Computed values

r2SCAN+rVV10 predicts that one H2 molecule on free-standing monolayer h-BN with a four-atom hole (one N and its three neighbours) whose 6 rim atoms each carry one H (at its physisorption site) has a shortest distance from the molecule's H to the sheet's N of 3.06 Å, a H-H bond length in the molecule of 0.744 Å, a largest displacement of an atom of the sheet of 0.01 Å and a net spin moment of 0.00 μB.